Computed values

loss of one H atom from adsorbed CH₃C(CH)OH to the Co/Si-terminated CoSi₂(110) surface, leaving CH₃C(CH)O* and H* / rev-vdW-DF2 (remark: not checked against measurements) / reaction energy at infinite separation of the adsorbed species: -0.67 eV
the reaction SiCl3OCH(CH3)2* → CH3CH(CH3)O* + SiCl3* on Si/Ti-terminated Ti5Si3(0001) / RPBE//rev-vdW-DF2 (remark: not checked against measurements; the program warned about an electronic state) / reaction energy at infinite separation of the adsorbed species: -1.67 eV